First-principles data

r²SCAN gives the (11-20) surface of La3AgGeS7 [P63] (ending in half a plane of Ag2Ge2S2 over S, from the bulk band edges) a conduction band minimum below the vacuum level of 3.50 eV.

r²SCAN+rVV10 gives the (0 0 1) face of RbInS$_2$ [C2/c, #15] (top layer S, then Rb, from the bulk band edges) a conduction band minimum below the vacuum level of 3.01 eV.

HSE06 predicts that the (2 0 -1) face of Cd(H$_2$PO$_3$)$_2$·H$_2$O [P-1, #2] (top layer O (out of HO), then H (out of HO) and CdH$_2$PO$_3$, from the bulk band edges) has a conduction band minimum below the vacuum level of 1.79 eV.

r²SCAN+rVV10 predicts that the (1 0 0) face of TlSnPS$_4$ [Pna2$_1$, #33] (top layer S, then S and Tl, from the bulk band edges) has a conduction band minimum below the vacuum level of 3.65 eV.

r²SCAN predicts that the (1 1 0) face of ZnSn$_2$O$_5$ [Cmcm, #63] (top layer 2 O, then O, from the bulk band edges) has a conduction band minimum below the vacuum level of 5.04 eV.

HSE06 predicts that the (0 1 0) face of Ba$_3$Al$_2$Se$_6$ [C2/c, #15] (top layer Ba, then 2 Se, from the bulk band edges) has a conduction band minimum below the vacuum level of 0.80 eV.

r²SCAN+rVV10 predicts that the (010) surface of BaCaZnP2 [Cmc21] (ending in Ba over P, from the bulk band edges) has a conduction band minimum below the vacuum level of 1.62 eV.

r²SCAN gives the (001) surface of BaNi2S4 [P21/m] (ending in BaS over BaS, from the bulk band edges) a conduction band minimum below the vacuum level of 3.52 eV.

r²SCAN+U predicts that the (1 0 0) face of CuNiF$_4$ [P2$_1$/c, #14] (top layer F, then Ni, from the bulk band edges) has a conduction band minimum below the vacuum level of 5.73 eV.

r²SCAN predicts that the (0 1 1) face of orthorhombic PbZrO$_3$ (top layer O, then O and O, from the bulk band edges) has a conduction band minimum below the vacuum level of 2.91 eV.

r²SCAN predicts that the (1 0 3) face of Ba$_2$ZnF$_6$ [I4/mmm, #139] (top layer half a plane of F, then F and F, from the bulk band edges) has a conduction band minimum below the vacuum level of 1.56 eV.

HSE06 predicts that the (1 0 0) face of ordered inverse spinel Mn$_2$TiO$_4$ (top layer half a plane of O, then 2 Mn, from the bulk band edges) has a conduction band minimum below the vacuum level of 1.93 eV.